{"formula": "wurtzite gallium nitride", "sg": "P6₃mc, hexagonal", "case": "Fe–vacancy complex (Fe_Ga–V_N), charge 0, spin 2, about Cs symmetry, nucleus: Ga with 3 N at 1.94 Å, 3.08 Å from the atom with the most spin", "xc": "r²SCAN on HSE06 geometries", "nuclear quadrupole coupling constant (NQCC) of gallium-69 [MHz]": 39.9, "spin density integrated over the atom's Voronoi cell [electrons]": 0.020}